{"compound": "ScOF", "space_group": "Pmmn, orthorhombic", "method": "HSE06+D3", "remark": "doubtful", "electron band mass [m0]": 1.73}
{"compound": "ZrSi₅N₈", "space_group": "F4̄3m, cubic", "method": "PBEsol", "remark": "without LO-TO splitting", "ω_max(Γ) [cm^-1]": 1051}